Calculated properties

* Mo₅C₂ (molybdenum carbide) in C2/c, No. 15, v_C⁰, under carbon-rich conditions: r2SCAN meta-GGA energy of formation 1.41 eV
* Ti₂AlO (titanium aluminum oxide) in P6₃/mmc, No. 194, v_O⁰, under oxygen-rich conditions: r2SCAN meta-GGA energy of formation 5.58 eV
* Sr₄Cu₂O₇ (strontium copper oxide) in C2/m, No. 12, v_O⁰, under oxygen-rich conditions: r2SCAN meta-GGA energy of formation 0.23 eV
* CuGeAsTe in Pca21, neutral Cu vacancy, Cu-rich: r2SCAN+rVV10 energy of formation 0.22 eV
* Ba₂SiSe₄ in P2₁/m, No. 11, v_Se⁰, under selenium-rich conditions: r2SCAN meta-GGA energy of formation 2.59 eV
* CaY₂Te₄ (calcium yttrium telluride) in P2/m, No. 10, v_Te⁰, under tellurium-rich conditions: r2SCAN+rVV10 energy of formation 3.60 eV
* CaCl2-type calcium bromide, v_Ca⁰, under calcium-rich conditions: r2SCAN+rVV10 energy of formation 9.45 eV
* Fe₃Co₃Si₂ (iron cobalt silicide) in R3m, No. 160, v_Fe⁰, under iron-rich conditions: r2SCAN meta-GGA energy of formation 0.97 eV
* KTbPdO₃ (potassium terbium palladium oxide) in C2/m, No. 12, v_O⁰, under oxygen-rich conditions: r2SCAN meta-GGA energy of formation 2.74 eV
* BaPd2In in Pmmn, neutral Ba vacancy, Ba-rich: r2SCAN meta-GGA energy of formation 3.44 eV
* Ag₂CdGeTe₂Se₂ in C2, No. 5, v_Ag⁰, under silver-rich conditions: r2SCAN+rVV10 energy of formation 0.26 eV
* Sr2InReO6 in P21/c, neutral O vacancy, O-rich: r2SCAN meta-GGA energy of formation 4.63 eV
* PrAuSb₂ (praseodymium gold antimonide) in P4/nmm, No. 129, v_Au⁰, under gold-rich conditions: r2SCAN+rVV10 energy of formation 0.39 eV
* CuCd2GaTe4 in I-42m, neutral Cd vacancy, Cd-rich: r2SCAN meta-GGA energy of formation 1.88 eV
* fergusonite gadolinium niobate, v_Nb⁰, under niobium-rich conditions: r2SCAN meta-GGA energy of formation 13.77 eV
* MgNiSiO₄ olivine, v_Ni⁰, under nickel-rich conditions: r2SCAN+U energy of formation 4.83 eV
* BGO (bismuth germanate), v_O⁰, under oxygen-rich conditions: r2SCAN meta-GGA energy of formation 3.53 eV
* Mn₃CoSi₄ (manganese cobalt silicide) in R3, No. 146, v_Co⁰, under cobalt-rich conditions: r2SCAN meta-GGA energy of formation 1.54 eV
* aluminum niobate in I4₁md, No. 109, v_O⁰, under oxygen-rich conditions: r2SCAN meta-GGA energy of formation 6.09 eV
* Ti₄BN₃ in C2/m, No. 12, v_N⁰, under nitrogen-rich conditions: r2SCAN meta-GGA energy of formation 2.91 eV
* Ba₄MgAg₃ intermetallic in Pmm2, No. 25, v_Mg⁰, under magnesium-rich conditions: r2SCAN meta-GGA energy of formation 0.15 eV
* YHf₃N₄ (yttrium hafnium nitride) in P6₃/mmc, No. 194, v_N⁰, under nitrogen-rich conditions: r2SCAN meta-GGA energy of formation 3.61 eV
* Ni₂Ge₃O₈ in C2/m, No. 12, v_O⁰, under oxygen-rich conditions: r2SCAN+U energy of formation 4.88 eV
* GaSiTe in R3̄m, No. 166, v_Te⁰, under tellurium-rich conditions: r2SCAN meta-GGA energy of formation 2.50 eV
* La3Ni2Si2N3 in I4/mmm, neutral N vacancy, N-rich: GGA-PBEsol energy of formation 2.25 eV
* manganese orthosilicate in Pnma, No. 62, v_O⁰, under oxygen-rich conditions: r2SCAN+U energy of formation 5.83 eV
* Ga₄SnO₈ (gallium tin oxide) in C2/m, No. 12, v_O⁰, under oxygen-rich conditions: r2SCAN meta-GGA energy of formation 4.42 eV
* Cu₃Nb₂O₈ (copper niobium oxide) in P1̄, No. 2, v_O⁰, under oxygen-rich conditions: r2SCAN+rVV10 energy of formation 3.03 eV
* Sc6Rh2Al in Immm, neutral Sc vacancy, Sc-rich: r2SCAN meta-GGA energy of formation 2.24 eV
* Sr₂FeTaO₆ (strontium iron tantalum oxide) in P2₁/c, No. 14, v_O⁰, under oxygen-rich conditions: r2SCAN+U energy of formation 4.90 eV
* LaIrSiN in P4/nmm, neutral N vacancy, N-rich: r2SCAN meta-GGA energy of formation 2.72 eV
* KAgO (potassium silver oxide) in I4/mmm, No. 139, v_O⁰, under oxygen-rich conditions: r2SCAN meta-GGA energy of formation 2.98 eV